W7Ta [P2/m], -1.5% uniaxial strain parallel to [001]
functional: PET-OMat-S (machine-learned potential)
V/N: 16 A^3/atom